Simulation summary

crystal & space group & functional & remark & result \\
\hline
orthorhombic Al2 Fe1 O8 Te1 & Cmmm & r2SCAN+U & - & shear modulus 143 GPa; Young's modulus 354 GPa; Poisson ratio 0.24; density 5.33 g/cm³; hydrostatic bulk modulus 218 GPa; universal anisotropy index 1.2 \\
Rb3PdO2 & Pnnm & r2SCAN+rVV10 shifted to the HSE06 gap & - & theoretical onset above band gap 0.08 eV; onset of direct absorption at 10 per μm 1.91 eV; direct absorption at 589 nm 0.00 per μm; efficiency of an ideal solar cell 0.5 μm thick by direct absorption 9.1 % \\
monoclinic La7 Pt4 Ru1 & Cm & r2SCAN meta-GGA & - & elastic constant (C11) 87.5 GPa; elastic constant (C12) 50.9 GPa; elastic constant (C13) 42.7 GPa; elastic constant (C22) 87.4 GPa; elastic constant (C23) 40.0 GPa; elastic constant (C33) 82.0 GPa \\
orthorhombic B3 Ba5 C1 N1 O9 & C222$_{1}$ & r2SCAN meta-GGA & - & distance to the next valence band 0.00 eV \\
SrMnRhGe2 & I-4m2 & r2SCAN meta-GGA & - & net magnetic moment 0.0 μB/atom \\
monoclinic In1 La1 O3 & P2$_{1}$/m & r2SCAN meta-GGA & - & elastic constant (C11) 136 GPa; elastic constant (C12) 98.7 GPa; elastic constant (C13) 71.9 GPa; elastic constant (C22) 219 GPa; elastic constant (C23) 82.6 GPa; elastic constant (C33) 140 GPa \\
Fe3Ni4Ga & I4/mmm & r2SCAN meta-GGA & metallic, and in good metals electrons carry most of the heat & bulk over shear modulus 2.34; longitudinal sound speed 5.85 km/s; transverse sound speed 3.05 km/s; mean sound speed 3.42 km/s; Debye temperature 452 K; minimum lattice thermal conductivity 1.3 W/(m K) \\
hexagonal Hf1 Te1 & P-6m2 & r2SCAN meta-GGA & - & permittivity at 633 nm (ε1) 7.9; permittivity at 633 nm (ε2) 16 \\
tetragonal Cu3 Mn1 Ti8 & P4/mmm & r2SCAN meta-GGA & - & interband ε2 (0.5 eV) 76; interband ε2 (0.75 eV) 47; interband ε2 (1 eV) 36; interband ε2 (1.25 eV) 35; interband ε2 (1.5 eV) 30; interband ε2 (2 eV) 27 \\
rhombohedral Cl9 In5 & R-3c & HSE06 hybrid DFT & - & theoretical least direct gap 3.71 eV; theoretical band gap with spin-orbit coupling 3.67 eV \\
orthorhombic O5 P1 Sb1 & P2$_{1}$2$_{1}$2$_{1}$ & r2SCAN meta-GGA & - & elastic constant (C44) 77.7 GPa; elastic constant (C55) 88.5 GPa; elastic constant (C66) 88.6 GPa \\
orthorhombic C2 Fe1 Sc1 & Amm2 & r2SCAN meta-GGA & - & theoretical band gap 0.0 eV \\
tetragonal Ni1 Pt4 Si3 Sr2 & P-4m2 & r2SCAN meta-GGA & - & mean Bader basin volume (Sr) 16.6 Å³; mean Bader basin volume (Ni) 13.1 Å³; mean Bader basin volume (Pt) 24.0 Å³; mean Bader basin volume (Si) 13.1 Å³ \\
triclinic NaSn(C$_{2}$O$_{4}$)F·H$_{2}$O & P-1 & r2SCAN+rVV10 & - & gap slope with pressure -14.8 meV/GPa; theoretical gap slope with log volume 0.27 eV; theoretical least direct gap slope with log volume 1.56 eV; hydrostatic bulk modulus 18.3 GPa \\
orthorhombic Ag1 Ca2 Mg1 & Amm2 & r2SCAN meta-GGA & - & resistivity times mean free path along worst axis 16.1 ×10⁻¹⁶ Ω m² \\
tetragonal ordered Mg$_{1.5}$Hg$_{0.5}$Pt & P4/mmm & r2SCAN meta-GGA & - & resistivity times mean free path along worst axis 12.6 ×10⁻¹⁶ Ω m² \\